Computed values

Compound  Symmetry  Theory  Result
InBi4  C2/m  r²SCAN+rVV10  field gradient Vzz (In) 3.57 ×10²¹ V/m²; field gradient's asymmetry (In) 0.85; quadrupole coupling size (In) 66.6 MHz; highest NQR line (In) 10.4 MHz
Na4PbF6  Cmcm  r2SCAN  electrons per atom (filled shells, Pb 6s) 1.9; band centre from the valence band top (filled shells, Pb 6s) -4.38 eV; electrons per atom (filled shells, Pb 6p) 0.7; band centre from the valence band top (filled shells, Pb 6p) -3.03 eV; electrons per atom (filled shells, F 2p) 5.8; band centre from the valence band top (filled shells, F 2p) -1.94 eV